First-principles data

Crystal  Symmetry  Method  Bulk modulus K [GPa]
Cs2Ca2H2Cl3F  Fmmm  HSE06  28